Within DFT (PBEsol), the band of the Si-O stretch of OH bonded to Si (mixed with the bend of OH bonded to Si; motion of the slab's own bonds; the lower in wavenumber of 2 such; one mode per cell) at the reacting site after the step H2O(g) → OH* + H* (at the two atoms of one dimer (bare Si and bare Ge)) on Si(001)-(2×1) surface terminated with hydrogen except at the reaction site (A_cell = 2.4 nm²) (remark: not checked against measurements; the product may have lower forms; rough, from few k-points) is found to have an absolute IR intensity A per cell (E ∥ surface, both directions summed) of 1.1 km/mol.
The band of the antisymmetric N-C stretch of CH3 bonded to N (mixed with the rock of CH3 bonded to N; the lower in wavenumber of 2 such; one mode per cell) at the reacting site before the step SiMe3* → SiMe2* + Me* (earlier: SiMe3(NMe2) dissociates at its bond to NMe2) on Al(111) (clean) (A_cell = 1.1 nm²) was studied in r²SCAN+rVV10 (remark: not checked against measurements), where its surface-normal component of the infrared intensity per cell equals 0.0 km/mol.
The band of the bend of OH bonded to Si (mixed with the motion of the slab's own bonds; the lower in wavenumber of 2 such; one mode per cell) at the reacting site before the step O-H* + Si2Cl6 → O-Si(SiCl3)Cl2* + HCl (SiCl3 = trichlorosilyl) on OH-terminated amorphous SiO2 (4.1 OH nm⁻²) (A_cell = 1.5 nm²) was studied in DFT (PBEsol) (remark: not checked against measurements; one small patch, and a learned potential made the glass; less sure, as it couples to atoms that were held; rough, from few k-points), where its absolute IR intensity A per cell (E ∥ surface, both directions summed) equals 380 km/mol.
Within DFT (PBEsol), the band of the Ir-C stretch of CH2 bonded to C and Ir (one mode per cell) at the reacting site after the step Ru(EtCp)2 → C14H17Ru* + H* (Ru(EtCp)2 dissociates at a C-H bond of an ethyl's CH3) on Ir(111), with a quarter layer of O in fcc hollows (2×2) (1.0 nm² cell) (remark: not checked against measurements; the product may have lower forms) is found to have a surface-normal component of the infrared intensity per cell of 0.0 km/mol.
Within r²SCAN+rVV10, the band of the antisymmetric deformation of CH3 bonded to Sn (6 modes per cell) at the reacting site before the step O-SnMe3* + H2O → O-SnMe2(OH)* + CH4 (earlier: SnMe4 binds at O-H and loses Me as CH4) on amorphous InGaZnO4 with 6.9 OH per nm² (1.2 nm² cell) (remark: not checked against measurements; one small patch, and a learned potential made the glass) is found to have a surface-normal component of the infrared intensity per cell of 5.7 km/mol.
Within rev-vdW-DF2, the band of the antisymmetric C-H stretch of CH3 bonded to N (the lower in wavenumber of 2 such; 6 modes per cell) at the reacting site after the step C-H* + Hf(NMe2)4 → C-Hf(NMe2)3* + HNMe2 on H/diamond(111) (one H on each outermost C) (A_cell = 0.9 nm²) (remark: not checked against measurements; the product may have lower forms) is found to have a surface-normal component of the infrared intensity per cell of 160 km/mol.
The band of the C-C stretch of CH3 bonded to C (mixed with the rock of CH3 bonded to C; the 2nd highest in wavenumber of 3 such; one mode per cell) at the reacting site after the step SiH3(NiPr2) → SiH3* + NiPr2* on Mo(110) (clean) (A_cell = 1.1 nm²) was studied in DFT (PBEsol) (remark: not checked against measurements; the product may have lower forms), where its surface-normal component of the infrared intensity per cell equals 0.0 km/mol.
Within rev-vdW-DF2, the band of the Si-O stretch of O bonded to two Al and Si (one mode per cell) at the reacting site after the step O-H* + SiMe2(NMe2)2 → O-SiMe2(NMe2)* + HNMe2 on hydroxylated α-Al2O3(0001) surface with 15.3 bridging OH groups per nm² (A_cell = 1.4 nm²) (remark: not checked against measurements; the product may have lower forms) is found to have a surface-normal component of the infrared intensity per cell of 160 km/mol.
Within r²SCAN+rVV10, the band of the bend of CH bonded to two C and Ru (the 2nd highest in wavenumber of 6 such; one mode per cell) at the reacting site after the step RuCp2 → Ru(C5H5)* + C5H5* on Ta(110) (clean) (A_cell = 1.2 nm²) (remark: not checked against measurements; the product may have lower forms) is found to have a surface-normal component of the infrared intensity per cell of 0.0 km/mol.
Within rev-vdW-DF2, the band of the symmetric N-H stretch of weakly hydrogen-bonded NH2 bonded to Si (2 modes per cell) at the reacting site after the step N-H* + HfI4 → N-HfI3* + HI on β-Si3N4(0001) with 6.0 NH2 and 6.0 NH per nm² (1.5 nm² cell) (remark: not checked against measurements; the product may have lower forms) is found to have a surface-normal component of the infrared intensity per cell of 37 km/mol.
The band of the in-plane vibration of H bonded to three Ru (mixed with the bend of CH bonded to two C and Ru; the lower in wavenumber of 2 such; 2 modes per cell) at the reacting site before the step C5H5* + H* → CpH (earlier: CpH dissociates at a bond to H) on Ru(0001) (clean) (A_cell = 1.0 nm²) was studied in rev-vdW-DF2 (remark: not checked against measurements), where its surface-normal component of the infrared intensity per cell equals 0.0 km/mol.
The band of the skeletal bend at C bonded to two C and N (mixed with the skeletal bend at CH bonded to two C; skeletal bend at Hf bonded to N and six O; the 3rd highest in wavenumber of 3 such; one mode per cell) at the reacting site after the step OH* + aniline → NHPh* + H2O on hydroxylated monoclinic HfO2(-111), with 2.3 terminal OH and 2.3 bridging OH per nm² (1.3 nm² cell) was studied in DFT (PBEsol) (remark: not checked against measurements; the product may have lower forms), where its surface-normal component of the infrared intensity per cell equals 14 km/mol.